Relaxed structures from a DFT study of Mn on In's site at the P core of the Lomer edge dislocation in InP (F-43m)

They can include metastable forms and reference structures, such as a clean host or a free molecule. Learned potentials proposed many of the starting structures, and made any amorphous part.

The defect in the dipole's cell (In279MnP280, charge -1, net moment 5 μB), relaxed in r2SCAN:
560
Lattice="20.6708 -20.9767 -2.0937 20.6722 20.9767 2.0832 0 0 16.707" pbc="T T T"
In 13.117 -12.487 -0.05
In 20.695 -18.762 -0.006
P 22.856 -17.26 -0.006
P 18.723 -17.211 -0.006
In 21.256 -12.774 -0.007
In 25.393 -12.803 -0.009
In 17.199 -12.645 -0.01
P 23.344 -11.263 -0.008
P 27.553 -11.348 -0.008
P 19.279 -11.202 -0.005
P 11.02 -11.105 -0.003
P 15.215 -11.112 -0.009
In 8.95 -6.926 -0.002
In 13.093 -6.925 -0.009
In 17.185 -6.836 -0.007
In 21.2 -6.741 -0.007
In 25.359 -6.734 -0.008
In 29.584 -6.649 -0.008
In 33.803 -6.649 -0.008
P 11.021 -5.542 -0.003
P 6.934 -5.435 0.001
P 15.109 -5.435 -0.007
P 19.123 -5.231 -0.008
P 23.237 -5.226 -0.007
P 27.417 -5.173 -0.008
P 35.969 -5.173 -0.009
P 31.693 -5.058 -0.008
In 9.651 -1.227 -0.002
In 12.392 -1.228 -0.005
In 1.564 -0.768 0.001
In 5.721 -0.849 -0.001
In 16.321 -0.848 -0.005
In 20.479 -0.768 -0.007
In 24.695 -0.731 -0.006
In 38.692 -0.731 -0.01
In 28.989 -0.626 -0.007
In 34.398 -0.625 -0.009
P 31.693 4.545 1.99
In 29.596 8.488 2.033
P 20.227 -20.211 2.083
In 23.118 -15.784 2.082
In 18.993 -15.742 2.08
P 21.107 -14.25 2.082
P 25.277 -14.312 2.08
P 17.113 -14.078 2.081
In 19.291 -9.755 2.082
In 23.361 -9.759 2.08
In 27.548 -9.797 2.08
In 11.021 -9.702 2.075
In 15.21 -9.706 2.074
P 8.923 -8.327 2.088
P 13.12 -8.326 2.082
P 17.264 -8.259 2.081
P 25.451 -8.256 2.081
P 21.312 -8.22 2.081
P 29.621 -8.206 2.08
In 11.021 -4.136 2.084
In 7.065 -4.017 2.089
In 14.979 -4.017 2.08
In 18.898 -3.767 2.08
In 23.019 -3.738 2.082
In 27.269 -3.656 2.08
In 36.117 -3.656 2.079
In 31.693 -3.503 2.081
P 9.075 -2.58 2.087
P 12.968 -2.58 2.083
P 5.254 -2.281 2.088
P 16.789 -2.281 2.083
P 20.882 -2.223 2.082
P 25.049 -2.207 2.082
P 38.337 -2.207 2.078
P 29.369 -2.11 2.08
P 34.018 -2.109 2.078
In 8.499 2.007 2.086
In 13.545 2.007 2.084
In 4.207 2.18 2.087
In 17.837 2.18 2.084
In 22.02 2.214 2.082
In 26.121 2.257 2.081
In 37.265 2.259 2.076
In 29.951 2.811 2.079
In 33.437 2.812 2.079
P 11.022 3.207 2.085
P 6.455 3.611 2.084
P 15.589 3.611 2.086
P 19.859 3.716 2.083
P 23.992 3.765 2.083
P 27.814 4.081 2.075
P 35.573 4.083 2.073
In 8.943 8.01 2.085
In 13.101 8.01 2.085
In 17.323 8.173 2.085
In 21.46 8.202 2.082
In 25.517 8.33 2.077
P 11.022 9.606 2.086
P 15.162 9.628 2.085
P 19.371 9.713 2.085
P 23.436 9.774 2.083
P 27.5 9.864 2.08
In 25.531 14.14 2.082
In 17.357 14.243 2.085
In 21.515 14.235 2.084
P 23.592 15.746 2.085
P 19.478 15.751 2.084
In 31.693 5.795 4.128
In 20.696 -18.763 4.171
P 22.856 -17.26 4.17
P 18.724 -17.21 4.17
In 21.257 -12.774 4.17
In 25.393 -12.803 4.168
In 17.201 -12.647 4.169
In 13.125 -12.455 4.161
P 23.344 -11.262 4.169
P 27.553 -11.349 4.169
P 19.28 -11.202 4.171
P 11.021 -11.093 4.172
P 15.226 -11.1 4.169
In 8.949 -6.923 4.176
In 13.094 -6.923 4.168
In 17.184 -6.837 4.168
In 21.2 -6.741 4.17
In 25.358 -6.734 4.169
In 29.584 -6.65 4.169
In 33.803 -6.65 4.168
P 11.021 -5.541 4.173
P 6.933 -5.433 4.178
P 15.11 -5.434 4.17
P 19.123 -5.231 4.168
P 23.237 -5.226 4.17
P 27.417 -5.174 4.168
P 35.969 -5.174 4.167
P 31.693 -5.06 4.168
In 9.651 -1.227 4.175
In 12.392 -1.227 4.172
In 1.564 -0.768 4.177
In 5.721 -0.849 4.176
In 16.322 -0.849 4.171
In 20.479 -0.768 4.17
In 24.693 -0.733 4.17
In 38.693 -0.732 4.166
In 28.981 -0.635 4.168
In 34.405 -0.634 4.166
P 7.933 0.615 4.175
P 14.11 0.615 4.172
P 3.75 0.735 4.175
P 18.293 0.735 4.172
P 22.487 0.766 4.171
P 26.705 0.828 4.17
P 36.682 0.829 4.166
P 30.579 1.39 4.165
P 32.809 1.392 4.165
In 11.022 4.803 4.174
In 6.65 5.104 4.173
In 15.394 5.103 4.174
In 19.597 5.192 4.172
In 23.723 5.234 4.169
In 27.71 5.513 4.162
In 35.679 5.514 4.16
P 8.919 6.443 4.174
P 13.125 6.442 4.174
P 17.438 6.664 4.174
P 21.609 6.726 4.171
P 25.602 6.897 4.169
P 29.601 7.137 4.159
P 33.787 7.137 4.158
In 11.022 11.17 4.174
In 15.168 11.18 4.173
In 19.355 11.217 4.173
In 23.424 11.221 4.17
In 27.505 11.27 4.163
P 17.265 12.721 4.173
P 25.451 12.718 4.17
P 13.094 12.77 4.173
P 21.404 12.756 4.173
In 19.696 17.239 4.172
In 23.818 17.209 4.173
P 21.834 18.753 4.172
In 29.59 8.521 6.247
P 20.227 -20.211 6.26
In 23.118 -15.785 6.259
In 18.995 -15.743 6.259
P 25.277 -14.312 6.257
P 21.107 -14.25 6.259
P 17.114 -14.079 6.26
In 19.292 -9.755 6.259
In 23.361 -9.76 6.257
In 27.547 -9.797 6.257
In 11.021 -9.696 6.262
In 15.214 -9.7 6.259
P 8.921 -8.324 6.266
P 13.121 -8.324 6.259
P 17.268 -8.255 6.259
P 25.451 -8.256 6.257
P 21.312 -8.22 6.258
P 29.621 -8.207 6.257
In 11.021 -4.136 6.262
In 7.064 -4.017 6.266
In 14.979 -4.017 6.258
In 18.897 -3.768 6.257
In 23.019 -3.739 6.258
In 27.267 -3.659 6.257
In 36.119 -3.659 6.256
In 31.693 -3.507 6.257
P 9.075 -2.579 6.264
P 12.968 -2.58 6.26
P 5.254 -2.281 6.264
P 16.789 -2.28 6.26
P 20.881 -2.224 6.258
P 25.049 -2.208 6.258
P 38.337 -2.207 6.255
P 29.368 -2.114 6.256
P 34.018 -2.113 6.254
In 8.498 2.007 6.263
In 13.546 2.007 6.261
In 4.206 2.18 6.263
In 17.838 2.18 6.261
In 22.019 2.213 6.259
In 26.114 2.254 6.258
In 37.273 2.255 6.254
In 29.923 2.765 6.256
In 33.465 2.767 6.256
P 11.022 3.207 6.262
P 6.454 3.611 6.261
P 15.59 3.611 6.263
P 19.859 3.716 6.26
P 23.991 3.766 6.259
P 27.814 4.077 6.256
P 35.574 4.079 6.254
P 31.693 4.483 6.252
In 8.943 8.01 6.262
In 13.101 8.009 6.262
In 17.323 8.173 6.262
In 21.459 8.202 6.259
In 25.514 8.329 6.257
P 11.022 9.606 6.262
P 15.162 9.628 6.262
P 19.371 9.714 6.262
P 23.436 9.775 6.259
P 27.489 9.876 6.259
In 25.531 14.14 6.258
In 17.357 14.242 6.261
In 21.515 14.235 6.261
P 23.592 15.745 6.261
P 19.478 15.751 6.261
In 20.696 -18.763 8.349
P 22.856 -17.26 8.347
P 18.724 -17.21 8.348
In 21.257 -12.774 8.348
In 25.393 -12.803 8.345
P 23.344 -11.262 8.346
P 27.553 -11.349 8.345
P 19.28 -11.201 8.348
P 15.226 -11.1 8.348
In 13.094 -6.922 8.348
In 17.184 -6.837 8.349
In 21.2 -6.741 8.347
In 25.358 -6.735 8.346
In 29.583 -6.65 8.345
In 33.803 -6.651 8.345
P 15.11 -5.433 8.347
P 19.123 -5.231 8.346
P 23.237 -5.226 8.347
P 27.417 -5.174 8.346
P 35.97 -5.174 8.345
P 31.693 -5.061 8.345
In 12.392 -1.227 8.349
In 16.322 -0.849 8.349
In 20.48 -0.768 8.347
In 24.693 -0.734 8.347
In 38.694 -0.733 8.343
In 28.976 -0.643 8.346
In 34.411 -0.642 8.344
P 14.111 0.615 8.349
P 18.293 0.735 8.349
P 22.488 0.766 8.347
P 26.705 0.828 8.347
P 36.682 0.829 8.343
P 30.578 1.38 8.345
P 32.81 1.382 8.345
In 6.65 5.104 8.35
In 19.597 5.192 8.349
In 23.721 5.233 8.348
In 27.704 5.508 8.347
In 35.684 5.51 8.344
In 31.694 5.829 8.345
P 21.609 6.726 8.348
P 25.602 6.897 8.348
P 29.59 7.142 8.346
P 33.797 7.143 8.344
In 23.423 11.221 8.348
In 27.501 11.276 8.348
P 17.264 12.721 8.35
P 25.447 12.721 8.348
P 21.403 12.757 8.349
In 19.697 17.238 8.349
P 21.834 18.753 8.349
In 17.202 -12.646 8.35
In 13.125 -12.455 8.36
P 11.021 -11.093 8.351
In 8.949 -6.923 8.356
P 11.021 -5.541 8.351
P 6.933 -5.433 8.355
In 9.651 -1.227 8.352
In 1.564 -0.768 8.354
In 5.721 -0.849 8.353
P 7.932 0.615 8.352
P 3.75 0.735 8.352
In 11.022 4.803 8.351
In 15.395 5.103 8.351
P 8.919 6.442 8.351
P 13.125 6.442 8.351
P 17.438 6.664 8.351
In 11.022 11.17 8.35
In 15.168 11.179 8.35
In 19.354 11.217 8.35
P 13.094 12.77 8.35
In 23.818 17.208 8.35
P 20.227 -20.211 10.437
In 23.118 -15.785 10.436
In 18.993 -15.742 10.438
P 21.107 -14.25 10.436
P 25.277 -14.312 10.434
P 17.114 -14.078 10.438
In 19.291 -9.755 10.437
In 23.361 -9.76 10.434
In 27.547 -9.797 10.434
In 11.021 -9.702 10.448
In 15.21 -9.706 10.443
P 8.923 -8.327 10.443
P 13.12 -8.326 10.436
P 17.264 -8.259 10.437
P 25.451 -8.256 10.434
P 21.312 -8.22 10.435
P 29.621 -8.207 10.434
In 11.021 -4.136 10.44
In 7.065 -4.017 10.444
In 14.979 -4.017 10.436
In 18.898 -3.767 10.434
In 23.019 -3.739 10.435
In 27.267 -3.659 10.435
In 36.119 -3.659 10.434
In 31.693 -3.507 10.434
P 9.075 -2.579 10.441
P 12.968 -2.58 10.437
P 5.254 -2.281 10.442
P 16.789 -2.281 10.437
P 20.882 -2.223 10.435
P 25.049 -2.208 10.436
P 38.337 -2.207 10.432
P 29.368 -2.114 10.436
P 34.018 -2.113 10.434
In 8.498 2.007 10.44
In 13.546 2.007 10.438
In 4.206 2.18 10.44
In 17.838 2.18 10.438
In 22.019 2.213 10.436
In 26.114 2.254 10.437
In 37.273 2.255 10.433
In 29.924 2.765 10.435
In 33.465 2.767 10.435
P 11.022 3.207 10.439
P 6.454 3.611 10.438
P 15.59 3.611 10.44
P 19.859 3.716 10.437
P 23.991 3.766 10.437
P 27.815 4.077 10.437
P 35.574 4.079 10.435
P 31.694 4.483 10.438
In 8.943 8.009 10.439
In 13.102 8.009 10.439
In 17.323 8.173 10.439
In 21.459 8.202 10.438
In 25.514 8.329 10.439
In 29.59 8.521 10.445
P 11.022 9.606 10.439
P 15.162 9.628 10.439
P 19.371 9.714 10.439
P 23.436 9.775 10.436
P 27.488 9.876 10.438
In 25.531 14.14 10.439
In 17.357 14.242 10.438
In 21.515 14.235 10.438
P 23.592 15.745 10.439
P 19.478 15.75 10.438
In 20.695 -18.762 12.525
P 22.856 -17.26 12.524
P 18.723 -17.211 12.525
In 21.256 -12.774 12.525
In 25.393 -12.803 12.522
In 17.199 -12.645 12.53
P 23.344 -11.263 12.523
P 27.553 -11.348 12.522
P 19.279 -11.202 12.525
P 11.022 -11.105 12.527
P 15.215 -11.112 12.527
In 8.95 -6.926 12.533
In 13.093 -6.925 12.526
In 17.185 -6.837 12.525
In 21.2 -6.741 12.523
In 25.359 -6.734 12.523
In 29.584 -6.65 12.522
In 33.803 -6.65 12.522
P 11.021 -5.542 12.528
P 6.934 -5.435 12.531
P 15.109 -5.435 12.524
P 19.124 -5.231 12.522
P 23.237 -5.226 12.524
P 27.417 -5.174 12.524
P 35.969 -5.174 12.522
P 31.693 -5.06 12.523
In 9.651 -1.227 12.529
In 12.392 -1.228 12.526
In 1.564 -0.768 12.531
In 5.721 -0.849 12.53
In 16.322 -0.849 12.525
In 20.48 -0.768 12.524
In 24.694 -0.732 12.524
In 38.693 -0.732 12.521
In 28.982 -0.635 12.524
In 34.404 -0.634 12.523
P 7.933 0.615 12.529
P 14.111 0.615 12.526
P 3.75 0.735 12.529
P 18.293 0.735 12.526
P 22.487 0.766 12.525
P 26.705 0.828 12.524
P 36.682 0.829 12.52
P 30.58 1.389 12.525
P 32.809 1.392 12.525
In 11.022 4.803 12.527
In 6.65 5.104 12.527
In 15.394 5.104 12.528
In 19.598 5.192 12.526
In 23.723 5.234 12.527
In 27.71 5.513 12.532
In 35.679 5.515 12.529
P 8.919 6.443 12.527
P 13.125 6.442 12.527
P 17.438 6.665 12.528
P 21.609 6.726 12.526
P 25.603 6.897 12.526
P 29.602 7.137 12.532
P 33.786 7.138 12.53
In 11.022 11.17 12.527
In 15.168 11.179 12.527
In 19.355 11.217 12.527
In 23.424 11.221 12.526
In 27.505 11.27 12.534
P 17.265 12.72 12.527
P 25.451 12.718 12.527
P 13.094 12.77 12.527
P 21.404 12.756 12.526
In 19.697 17.238 12.526
In 23.818 17.209 12.527
P 21.833 18.753 12.526
In 13.118 -12.489 12.574
In 31.694 5.793 12.562
P 20.227 -20.211 14.614
In 23.117 -15.784 14.612
In 18.987 -15.742 14.613
P 21.104 -14.251 14.612
P 25.277 -14.312 14.61
P 17.108 -14.081 14.613
In 19.292 -9.755 14.613
In 23.361 -9.759 14.611
In 27.548 -9.797 14.611
In 11.022 -9.709 14.615
In 15.214 -9.707 14.612
P 8.922 -8.331 14.619
P 13.121 -8.33 14.612
P 17.266 -8.258 14.613
P 25.451 -8.256 14.611
P 21.312 -8.22 14.612
P 29.621 -8.206 14.611
In 11.021 -4.136 14.616
In 7.065 -4.018 14.62
In 14.979 -4.018 14.611
In 18.898 -3.767 14.611
In 23.019 -3.738 14.612
In 27.269 -3.656 14.612
In 36.117 -3.656 14.61
In 31.693 -3.503 14.61
P 9.075 -2.58 14.617
P 12.968 -2.58 14.614
P 5.254 -2.281 14.618
P 16.789 -2.281 14.613
P 20.882 -2.223 14.612
P 25.049 -2.207 14.612
P 38.337 -2.207 14.609
P 29.369 -2.11 14.613
P 34.017 -2.11 14.611
In 8.499 2.007 14.617
In 13.545 2.007 14.615
In 4.207 2.18 14.617
In 17.837 2.18 14.614
In 22.019 2.214 14.613
In 26.12 2.257 14.614
In 37.266 2.258 14.61
In 29.949 2.809 14.61
In 33.438 2.814 14.61
P 11.022 3.207 14.616
P 6.455 3.611 14.615
P 15.589 3.611 14.617
P 19.858 3.716 14.614
P 23.992 3.765 14.613
P 27.813 4.08 14.618
P 35.574 4.083 14.616
In 8.943 8.01 14.616
In 13.101 8.01 14.616
In 17.323 8.173 14.616
In 21.46 8.202 14.615
In 25.517 8.331 14.618
P 11.022 9.606 14.616
P 15.162 9.628 14.616
P 19.371 9.713 14.616
P 23.437 9.774 14.613
P 27.501 9.863 14.616
In 25.531 14.14 14.614
In 17.357 14.242 14.615
In 21.515 14.235 14.615
P 23.592 15.746 14.615
P 19.478 15.751 14.614
P 31.691 4.543 14.698
In 29.598 8.486 14.659
P 7.933 0.615 16.706
P 14.11 0.616 16.703
P 3.751 0.735 16.706
P 18.292 0.735 16.703
P 22.487 0.766 16.701
P 26.705 0.828 16.701
P 36.682 0.829 16.697
P 30.578 1.397 16.698
P 32.81 1.4 16.698
In 11.022 4.803 16.704
In 6.65 5.104 16.703
In 15.395 5.104 16.705
In 19.599 5.193 16.702
In 23.729 5.234 16.702
In 27.744 5.543 16.7
In 35.646 5.545 16.697
Mn 31.697 5.797 16.697
P 8.919 6.443 16.704
P 13.125 6.442 16.704
P 17.438 6.664 16.704
P 21.611 6.725 16.702
P 25.609 6.893 16.701
P 29.703 7.059 16.7
P 33.688 7.063 16.698
In 11.022 11.17 16.704
In 15.168 11.18 16.704
In 19.354 11.217 16.704
In 23.423 11.221 16.701
In 27.501 11.269 16.701
P 17.264 12.721 16.704
P 25.449 12.719 16.702
P 13.094 12.771 16.704
P 21.403 12.757 16.703
In 19.696 17.238 16.703
In 23.818 17.209 16.704
P 21.833 18.753 16.703
